formula; space group; theory; result
BaCu5AuP2; P4/mmm; DFT (r2SCAN); "unscreened Drude plasma frequency ħω_p 4.18 eV; minimum unscreened plasma energy over polarizations 3.57 eV; energy of the lowest-lying plasmon 12.36 eV; total solar absorptance of an opaque surface 50 %; visible transmittance T_vis at a film thickness of 10 nm 34 %; width of the energy range where the principal components of Re ε differ in sign 0.00 eV"
La3Zn2Si3; Cmcm; DFT (r2SCAN); "unscreened Drude plasma frequency ħω_p 2.41 eV; minimum unscreened plasma energy over polarizations 1.91 eV; energy of the lowest-lying plasmon 13.48 eV; total solar absorptance of an opaque surface 49 %; visible transmittance T_vis at a film thickness of 10 nm 29 %; width of the energy range where the principal components of Re ε differ in sign 0.00 eV"
CaIn3Ga; C2/m; DFT (r2SCAN); "unscreened Drude plasma frequency ħω_p 5.11 eV; minimum unscreened plasma energy over polarizations 3.49 eV; energy of the lowest-lying plasmon 11.55 eV; −ε1/ε2 at 633 nm 0.75; total solar absorptance of an opaque surface 25 %; visible transmittance T_vis at a film thickness of 10 nm 16 %"
MgAgZn3; P2_1/m; DFT (r2SCAN); "unscreened Drude plasma frequency ħω_p 6.29 eV; minimum unscreened plasma energy over polarizations 5.35 eV; energy of the lowest-lying plasmon 10.98 eV; −ε1/ε2 at 633 nm 0.69; total solar absorptance of an opaque surface 24 %; visible transmittance T_vis at a film thickness of 10 nm 15 %"